We ran r2SCAN+rVV10 on monoclinic SnIrTe (space group P21/c) (anion: Te) and found that its energy of hydrolysis to H2Te is 1.33 eV per H₂O.
We ran r2SCAN on the He interstitial in rhombohedral Sc4N3 (space group R-3m) and found that its change of the cell's net moment with one He atom added is 0.00 μB.